Computed values

Task: estimate the r2SCAN ΔSCF on r2SCAN+rVV10 geometries result for a C atom (in C4H10AlO; bonded to 3 H and C; one of 2 alike) of the adsorbed product of the step O-H* + AlMe2(OiPr) → O-AlMe(OiPr)* + CH4 on hydroxylated monoclinic ZrO₂(001) surface (7.5 bridging OH/nm²) (at a coverage of 0.93/nm²) (remark: its lab check passed, but had no case like this; the product may have lower forms).
Answer: C 1s binding energy (referenced to the vacuum level of the adsorbate-free surface, calibrated to one measured line) 289.40 eV

Task: estimate the ωB97M-V/SMD//B3LYP-D4 result for the second intermediate in the aqueous cleavage of the Ge-Ge bond of GeH(GeH3)(OH)-GeH3 (a cluster model of germanium) by OH⁻ with N(CH3)4⁺ (3 further explicit waters, etchant at 1 mol/L, its parts already together, associative path; at this point: with the bond broken and a new group on the center).
Answer: IAO charge on the central Ge atom 1.02 e and IAO charge q(Ge) of the leaving atom -0.41 e

Q: What does r2SCAN give for an O atom (bonded to 2 In and 2 Zn at 1.89 to 2.15 Å) in non-crystalline In-Zn oxide of metal composition In:Zn = 1:2 (quenched structure 7, no defects) (remark: such values missed their lab check; a learned potential made the glass)?
A: The oxygen-17 quadrupolar coupling C_Q is -1.73 MHz and the ηQ is 0.58.

Task: estimate the HSE06 on r2SCAN+rVV10 geometries result for zinc-doped Hf₀.₅Zr₀.₅O₂ in the polar Pca2_1 phase, Zn on 3.12% of cation sites with compensating V_O on 1.56% of O sites ((111) film with εxx = εyy = -2% in the film plane, one Zr₁₆Hf₁₅ZnO₆₃ SQS supercell, all polar units switched together via the tetragonal phase) (remark: not checked against measurements; the tetragonal structure is distorted).
Answer: ferroelectric switching energy barrier 37.8 meV per formula unit